Calculated properties

r2SCAN+rVV10 gives VO(PO4) in P4/n a density of 3.41 g/cm³, an energy above competing phases of 21 meV/atom and a cohesive energy of 5.70 eV/atom. r2SCAN+rVV10 predicts that Hg(IO3)2 in P-3 has a density of 7.32 g/cm³, an energy above competing phases of 51 meV/atom and a cohesive energy of 2.65 eV/atom.